First-principles data

r²SCAN + a Boltzmann size-effect model run on NaTl-type LiAl, (110) surface orientation, in-plane transport direction orthogonal to [1-10], no grain boundaries, purely diffuse surface scattering (remark: not checked against measurements; its bulk resistivity comes from a calculation that missed its lab check) finished: thin-film resistivity at 295 K and 5 nm thickness = 81.9 uOhm cm, thin-film resistivity at 295 K and 10 nm thickness = 61.8 uOhm cm, thin-film resistivity at 295 K and 20 nm thickness = 50.5 uOhm cm
r²SCAN + a Boltzmann size-effect model run on B19 WIr, (100) surface orientation, in-plane transport direction orthogonal to [010], no grain boundaries, purely diffuse surface scattering (remark: not checked against measurements; its bulk resistivity comes from a calculation that missed its lab check) finished: thin-film resistivity at 295 K and 5 nm thickness = 20.4 uOhm cm, thin-film resistivity at 295 K and 10 nm thickness = 16.0 uOhm cm, thin-film resistivity at 295 K and 20 nm thickness = 13.7 uOhm cm
RPBE + a Boltzmann size-effect model run on L21 Ni2ZrAl, (110)-oriented single crystal, current direction [1-10], completely diffuse boundary scattering at the surfaces (remark: not checked against measurements; its bulk resistivity comes from a calculation that missed its lab check; the lattice has imaginary phonons at 295 K in one or more functionals) finished: thin-film resistivity at 295 K and 5 nm thickness = 75.4 uOhm cm, thin-film resistivity at 295 K and 10 nm thickness = 66.7 uOhm cm, thin-film resistivity at 295 K and 20 nm thickness = 62.8 uOhm cm
r²SCAN + a Boltzmann size-effect model run on hexagonal close-packed Zn, (11-20) surface orientation, in-plane transport direction orthogonal to [1-100], no grain boundaries, purely diffuse surface scattering finished: thin-film resistivity at 295 K and 5 nm thickness = 14.6 uOhm cm, thin-film resistivity at 295 K and 10 nm thickness = 11.2 uOhm cm, thin-film resistivity at 295 K and 20 nm thickness = 9.36 uOhm cm
r²SCAN + a Boltzmann size-effect model run on Ni3Sb in Pmmn, (010) top surface, current along [100], single crystal with fully diffuse surfaces, with the a axis shorter than b (remark: not checked against measurements; its bulk resistivity comes from a calculation that missed its lab check) finished: thin-film resistivity at 295 K and 5 nm thickness = 14.6 uOhm cm, thin-film resistivity at 295 K and 10 nm thickness = 11.7 uOhm cm, thin-film resistivity at 295 K and 20 nm thickness = 10.2 uOhm cm
r²SCAN + spin-orbit coupling + a Boltzmann size-effect model run on phi-AgIn2, single-crystalline, specularity parameter p = 0, average over crystal orientations (remark: not checked against measurements; its bulk resistivity comes from a calculation that missed its lab check) finished: thin-film resistivity at 295 K and 5 nm thickness = 23.1 uOhm cm, thin-film resistivity at 295 K and 10 nm thickness = 18.3 uOhm cm, thin-film resistivity at 295 K and 20 nm thickness = 15.9 uOhm cm, thin-film resistivity at 295 K and 50 nm thickness = 14.4 uOhm cm
r²SCAN + a Boltzmann size-effect model run on Pd2Si in P-62m, (10-11) top surface, current along [-12-10], single crystal with fully diffuse surfaces (remark: not checked against measurements; its bulk resistivity comes from a calculation that missed its lab check; the phonons aren't converged) finished: thin-film resistivity at 295 K and 5 nm thickness = 49.2 uOhm cm, thin-film resistivity at 295 K and 10 nm thickness = 37.0 uOhm cm, thin-film resistivity at 295 K and 20 nm thickness = 30.6 uOhm cm
r²SCAN + a Boltzmann size-effect model run on SrAg2Ge2 in I4/mmm, (100) top surface, current in that plane and perpendicular to [010], single crystal with fully diffuse surfaces (remark: not checked against measurements; its bulk resistivity comes from a calculation that missed its lab check) finished: thin-film resistivity at 295 K and 5 nm thickness = 19.1 uOhm cm, thin-film resistivity at 295 K and 10 nm thickness = 14.5 uOhm cm, thin-film resistivity at 295 K and 20 nm thickness = 11.9 uOhm cm
r²SCAN + a Boltzmann size-effect model run on LiPd2Sn in Fm-3m, (110) top surface, current along [1-10], single crystal with fully diffuse surfaces (remark: not checked against measurements; its bulk resistivity comes from a calculation that missed its lab check; the phonons aren't converged; the lattice has imaginary phonons at 295 K in one or more functionals) finished: thin-film resistivity at 295 K and 5 nm thickness = 15.2 uOhm cm, thin-film resistivity at 295 K and 10 nm thickness = 12.1 uOhm cm, thin-film resistivity at 295 K and 20 nm thickness = 10.5 uOhm cm
r²SCAN + a Boltzmann size-effect model run on Au3Cd in Pm-3m, (001) top surface, current along [100], single crystal with fully diffuse surfaces (remark: not checked against measurements; its bulk resistivity comes from a calculation that missed its lab check) finished: thin-film resistivity at 295 K and 5 nm thickness = 13.7 uOhm cm, thin-film resistivity at 295 K and 10 nm thickness = 10.2 uOhm cm, thin-film resistivity at 295 K and 20 nm thickness = 8.18 uOhm cm
RPBE + a Boltzmann size-effect model run on Ti2Rh in I4/mmm, single-crystalline, specularity parameter p = 0, average over crystal orientations (remark: not checked against measurements; its bulk resistivity comes from a calculation that missed its lab check) finished: thin-film resistivity at 295 K and 5 nm thickness = 27.1 uOhm cm, thin-film resistivity at 295 K and 10 nm thickness = 19.9 uOhm cm, thin-film resistivity at 295 K and 20 nm thickness = 15.9 uOhm cm, thin-film resistivity at 295 K and 50 nm thickness = 13.5 uOhm cm
r²SCAN + a Boltzmann size-effect model run on C49 HfSi2, (110)-oriented single crystal, current direction [001], completely diffuse boundary scattering at the surfaces (remark: not checked against measurements; its bulk resistivity comes from a calculation that missed its lab check) finished: thin-film resistivity at 295 K and 5 nm thickness = 28.3 uOhm cm, thin-film resistivity at 295 K and 10 nm thickness = 20.6 uOhm cm, thin-film resistivity at 295 K and 20 nm thickness = 16.2 uOhm cm
r²SCAN + a Boltzmann size-effect model run on Ru2Al3 in I4/mmm, (110) top surface, current in that plane and perpendicular to [1-10], single crystal with fully diffuse surfaces (remark: not checked against measurements; its bulk resistivity comes from a calculation that missed its lab check) finished: thin-film resistivity at 295 K and 5 nm thickness = 55.7 uOhm cm, thin-film resistivity at 295 K and 10 nm thickness = 39.5 uOhm cm, thin-film resistivity at 295 K and 20 nm thickness = 30.3 uOhm cm
r²SCAN + a Boltzmann size-effect model run on h-Al2Ti, (110) top surface, current along [001], single crystal, fully diffuse surfaces, setting with a < b (remark: not checked against measurements; its bulk resistivity comes from a calculation that missed its lab check) finished: thin-film resistivity at 295 K and 5 nm thickness = 43.1 uOhm cm, thin-film resistivity at 295 K and 10 nm thickness = 33.2 uOhm cm, thin-film resistivity at 295 K and 20 nm thickness = 27.6 uOhm cm
r²SCAN + a Boltzmann size-effect model run on CsCl-type MgRh, (111) surface orientation, in-plane transport direction orthogonal to [10-1], no grain boundaries, purely diffuse surface scattering (remark: not checked against measurements; its bulk resistivity comes from a calculation that missed its lab check) finished: thin-film resistivity at 295 K and 5 nm thickness = 12.5 uOhm cm, thin-film resistivity at 295 K and 10 nm thickness = 8.53 uOhm cm, thin-film resistivity at 295 K and 20 nm thickness = 6.34 uOhm cm
r²SCAN + a Boltzmann size-effect model run on ScGe2 in Cmcm, (111) surface orientation, in-plane transport direction orthogonal to [10-1], no grain boundaries, purely diffuse surface scattering (remark: not checked against measurements; its bulk resistivity comes from a calculation that missed its lab check) finished: thin-film resistivity at 295 K and 5 nm thickness = 52.3 uOhm cm, thin-film resistivity at 295 K and 10 nm thickness = 41.4 uOhm cm, thin-film resistivity at 295 K and 20 nm thickness = 35.8 uOhm cm
r²SCAN + a Boltzmann size-effect model run on SrAg2Si2 in I4/mmm, (001)-oriented single crystal, current direction [100], completely diffuse boundary scattering at the surfaces (remark: not checked against measurements; its bulk resistivity comes from a calculation that missed its lab check) finished: thin-film resistivity at 295 K and 5 nm thickness = 25.9 uOhm cm, thin-film resistivity at 295 K and 10 nm thickness = 19.6 uOhm cm, thin-film resistivity at 295 K and 20 nm thickness = 15.9 uOhm cm
r²SCAN + a Boltzmann size-effect model run on Ni3Sn in Pmmn, (111) top surface, current in that plane and perpendicular to [10-1], single crystal with fully diffuse surfaces, with the a axis shorter than b (remark: not checked against measurements; its bulk resistivity comes from a calculation that missed its lab check) finished: thin-film resistivity at 295 K and 5 nm thickness = 19.2 uOhm cm, thin-film resistivity at 295 K and 10 nm thickness = 14.1 uOhm cm, thin-film resistivity at 295 K and 20 nm thickness = 11.4 uOhm cm
r²SCAN + a Boltzmann size-effect model run on L21 Cu2ZrAl, (001) surface orientation, in-plane transport direction orthogonal to [110], no grain boundaries, purely diffuse surface scattering (remark: not checked against measurements; its bulk resistivity comes from a calculation that missed its lab check) finished: thin-film resistivity at 295 K and 5 nm thickness = 25.8 uOhm cm, thin-film resistivity at 295 K and 10 nm thickness = 21.5 uOhm cm, thin-film resistivity at 295 K and 20 nm thickness = 19.1 uOhm cm
r²SCAN + a Boltzmann size-effect model run on theta-TaN in P-6m2, (10-10) top surface, current along [0001], single crystal with fully diffuse surfaces (remark: not checked against measurements; its bulk resistivity comes from a calculation that missed its lab check) finished: thin-film resistivity at 295 K and 5 nm thickness = 360 uOhm cm, thin-film resistivity at 295 K and 10 nm thickness = 226 uOhm cm, thin-film resistivity at 295 K and 20 nm thickness = 149 uOhm cm
r²SCAN + a Boltzmann size-effect model run on D022 NbPd3, (111)-oriented single crystal, current direction [1-10], completely diffuse boundary scattering at the surfaces (remark: not checked against measurements; its bulk resistivity comes from a calculation that missed its lab check) finished: thin-film resistivity at 295 K and 5 nm thickness = 25.5 uOhm cm, thin-film resistivity at 295 K and 10 nm thickness = 18.5 uOhm cm, thin-film resistivity at 295 K and 20 nm thickness = 14.8 uOhm cm
r²SCAN + a Boltzmann size-effect model run on delta′-Al3Li in Pm-3m, (111) top surface, current in that plane and perpendicular to [10-1], single crystal with fully diffuse surfaces (remark: not checked against measurements; its bulk resistivity comes from a calculation that missed its lab check) finished: thin-film resistivity at 295 K and 5 nm thickness = 10.7 uOhm cm, thin-film resistivity at 295 K and 10 nm thickness = 7.91 uOhm cm, thin-film resistivity at 295 K and 20 nm thickness = 6.33 uOhm cm
r²SCAN + a Boltzmann size-effect model run on Mg2Cu3Si in P63/mmc, (0001) top surface, current in that plane and perpendicular to [11-20], single crystal with fully diffuse surfaces (remark: not checked against measurements; its bulk resistivity comes from a calculation that missed its lab check) finished: thin-film resistivity at 295 K and 5 nm thickness = 22.0 uOhm cm, thin-film resistivity at 295 K and 10 nm thickness = 16.8 uOhm cm, thin-film resistivity at 295 K and 20 nm thickness = 13.7 uOhm cm
r²SCAN + a Boltzmann size-effect model run on η2-CuAl, (011)-oriented single crystal, current direction [01-1], completely diffuse boundary scattering at the surfaces (remark: not checked against measurements; its bulk resistivity comes from a calculation that missed its lab check) finished: thin-film resistivity at 295 K and 5 nm thickness = 16.8 uOhm cm, thin-film resistivity at 295 K and 10 nm thickness = 10.9 uOhm cm, thin-film resistivity at 295 K and 20 nm thickness = 7.59 uOhm cm
r²SCAN + a Boltzmann size-effect model run on LaPd in Cmcm, (101) surface orientation, in-plane transport direction orthogonal to [10-1], no grain boundaries, purely diffuse surface scattering (remark: not checked against measurements; its bulk resistivity comes from a calculation that missed its lab check) finished: thin-film resistivity at 295 K and 5 nm thickness = 50.7 uOhm cm, thin-film resistivity at 295 K and 10 nm thickness = 40.0 uOhm cm, thin-film resistivity at 295 K and 20 nm thickness = 34.9 uOhm cm
r²SCAN + a Boltzmann size-effect model run on Pt2CdZn in P4/mmm, (111)-oriented single crystal, current direction [1-10], completely diffuse boundary scattering at the surfaces (remark: not checked against measurements; its bulk resistivity comes from a calculation that missed its lab check) finished: thin-film resistivity at 295 K and 5 nm thickness = 12.7 uOhm cm, thin-film resistivity at 295 K and 10 nm thickness = 8.58 uOhm cm, thin-film resistivity at 295 K and 20 nm thickness = 6.26 uOhm cm
r²SCAN + a Boltzmann size-effect model run on ε1-Cu3Ge in Pmmn, top surface (101), transport within that plane at right angles to [010], monocrystalline, completely diffuse boundary scattering, cell chosen with a < b (remark: not checked against measurements; its bulk resistivity comes from a calculation that missed its lab check) finished: thin-film resistivity at 295 K and 5 nm thickness = 18.9 uOhm cm, thin-film resistivity at 295 K and 10 nm thickness = 13.4 uOhm cm, thin-film resistivity at 295 K and 20 nm thickness = 10.5 uOhm cm
RPBE + a Boltzmann size-effect model run on WRh3 in P63/mmc, single-crystalline, specularity parameter p = 0, average over crystal orientations (remark: not checked against measurements; its bulk resistivity comes from a calculation that missed its lab check) finished: thin-film resistivity at 295 K and 5 nm thickness = 35.3 uOhm cm, thin-film resistivity at 295 K and 10 nm thickness = 29.2 uOhm cm, thin-film resistivity at 295 K and 20 nm thickness = 26.0 uOhm cm, thin-film resistivity at 295 K and 50 nm thickness = 24.1 uOhm cm
r²SCAN + a Boltzmann size-effect model run on LuNi2Ge2 in I4/mmm, (001) surface orientation, in-plane transport direction orthogonal to [100], no grain boundaries, purely diffuse surface scattering (remark: not checked against measurements; its bulk resistivity comes from a calculation that missed its lab check) finished: thin-film resistivity at 295 K and 5 nm thickness = 44.9 uOhm cm, thin-film resistivity at 295 K and 10 nm thickness = 38.1 uOhm cm, thin-film resistivity at 295 K and 20 nm thickness = 34.2 uOhm cm
r²SCAN + a Boltzmann size-effect model run on PdBi in P63/mmc, (11-20)-oriented single crystal, current direction [0001], completely diffuse boundary scattering at the surfaces (remark: not checked against measurements; its bulk resistivity comes from a calculation that missed its lab check) finished: thin-film resistivity at 295 K and 5 nm thickness = 28.9 uOhm cm, thin-film resistivity at 295 K and 10 nm thickness = 20.7 uOhm cm, thin-film resistivity at 295 K and 20 nm thickness = 16.4 uOhm cm
RPBE + a Boltzmann size-effect model run on C49-TiSi2, single-crystalline, specularity parameter p = 0, average over crystal orientations (remark: not checked against measurements; its bulk resistivity comes from a calculation that missed its lab check) finished: thin-film resistivity at 295 K and 5 nm thickness = 49.6 uOhm cm, thin-film resistivity at 295 K and 10 nm thickness = 36.7 uOhm cm, thin-film resistivity at 295 K and 20 nm thickness = 29.6 uOhm cm, thin-film resistivity at 295 K and 50 nm thickness = 25.2 uOhm cm
r²SCAN + a Boltzmann size-effect model run on B1 NbC, (001) surface orientation, in-plane transport direction orthogonal to [110], no grain boundaries, purely diffuse surface scattering (remark: not checked against measurements; its bulk resistivity comes from a calculation that missed its lab check) finished: thin-film resistivity at 295 K and 5 nm thickness = 28.7 uOhm cm, thin-film resistivity at 295 K and 10 nm thickness = 26.6 uOhm cm, thin-film resistivity at 295 K and 20 nm thickness = 25.6 uOhm cm